Computed values

formula  theory  remark  Gibbs free energy of reaction at 300 °C and 1 bar [kJ mol⁻¹]  Gibbs free energy of reaction at 400 °C and 1 bar [kJ mol⁻¹]
MoF6 + CH3OH → Mo(CH3O)F5 + HF (gas-phase protonolysis)  ωB97M-V//ωB97X-D3(BJ)  this method missed its lab check on transition metals' reaction enthalpies  -30.9  -30.9